Computed values

Zn3Ga6Sn in Cmc2_1, no. 36 was studied in r²SCAN, where its Sn 5s PDOS per atom integrated over occupied states equals 1.4, its E_F-referenced center of mass of the occupied Sn 5s partial DOS equals -6.80 eV, its Sn 5p PDOS per atom integrated over occupied states equals 2.4 and its E_F-referenced center of mass of the occupied Sn 5p partial DOS equals -3.33 eV.
Within HSE, RbPrHP3O10 in P-1, no. 2 (remark: 4f levels left out) is found to have a calculated smallest valence-to-conduction band separation at the same k-point of 7.41 eV.
Within r²SCAN, ScCoPdAl in F-43m, no. 216 is found to have a reflectivity at 450 nm of 39 %, a reflectivity at 550 nm of 53 %, a reflectivity at 633 nm of 50 % and a reflectivity at 650 nm of 51 %.
Hf5BN4 in I4/m, no. 87 was studied in r²SCAN, where its single-crystal elastic constant C11 equals 512 GPa, its single-crystal elastic constant C12 equals 129 GPa, its single-crystal elastic constant C13 equals 114 GPa, its single-crystal elastic constant C33 equals 559 GPa, its single-crystal elastic constant C44 equals 165 GPa and its single-crystal elastic constant C66 equals 173 GPa.
Within HSE, CrPaTiO6 in P-31c, no. 163 is found to have a calculated smallest valence-to-conduction band separation at the same k-point of 3.31 eV and a calculated E_g (with SOC) of 3.15 eV.
Within r²SCAN, Ba5Si2Sb in I4/mcm, no. 140 is found to have a principal component of the electric field gradient at the silicon site of 3.43 ×10²¹ V/m², an asymmetry parameter η of the Si EFG tensor of 0.11, a principal component of the electric field gradient at the antimony site of 7.50 ×10²¹ V/m², an asymmetry parameter η of the Sb EFG tensor of 0.00, a Sb quadrupolar coupling constant C_Q (absolute value) of 98.5 MHz and a highest NQR transition frequency for Sb of 29.6 MHz.
Mg3HgBr8 in R-3m, no. 166 was studied in r²SCAN with spin–orbit coupling, where its spin-orbit-induced spin splitting in the valence band equals 0.00 meV, its α (VB spin splitting) equals 0.00 eV Å, its conduction band spin-splitting energy equals 0.00 meV and its SOC-induced spin-splitting parameter α (conduction band) equals 0.00 eV Å.
CaCePa2O8 in I-4m2, no. 119 was studied in r²SCAN, where its principal component of the electric field gradient at the oxygen site equals -1.47 ×10²¹ V/m², its asymmetry parameter η of the O EFG tensor equals 0.24, its O quadrupolar coupling constant C_Q (absolute value) equals 0.909 MHz and its highest NQR transition frequency for O equals 0.270 MHz.
Within r²SCAN+rVV10, SrLa4Sb5 in Immm, no. 71 is found to have a plasma energy of 2.19 eV, a Fermi-surface rms average of v_F of 3.48 ×10⁵ m/s, a product of electrical resistivity ρ and carrier mean free path λ of 39.6 ×10⁻¹⁶ Ω m², a lowest plasma frequency ω_p of 1.83 eV, a maximum Drude plasma frequency of 2.36 eV and a product of resistivity and electron mean free path along the most favourable axis of 34.0 ×10⁻¹⁶ Ω m².
Within r²SCAN, Sc2Zr2Ag in I4/mmm, no. 139 is found to have a mean Bader effective charge Q_B of Sc of 1.23 e, a mean Bader effective charge Q_B of Zr of -0.51 e and a mean Bader effective charge Q_B of Ag of -1.42 e.
Within r²SCAN, Ba3Au2Al3 in Cmcm, no. 63 is found to have a reflectivity at 450 nm of 48 %, a reflectivity at 550 nm of 43 %, a reflectivity at 633 nm of 44 % and a reflectivity at 650 nm of 45 %.
Within r²SCAN, LaIrC2 in Amm2 is found to have a mean Bader effective charge Q_B of La of 1.76 e, a mean Bader effective charge Q_B of Ir of -0.27 e and a mean Bader effective charge Q_B of C of -0.75 e.